First-principles data

## 4H-SiC/amorphous Ti0.6La0.4O1.8 interface
dielectric-dependent PBE0 results
remark: a learned potential made the glass
calculated insulator gap: 5.030 eV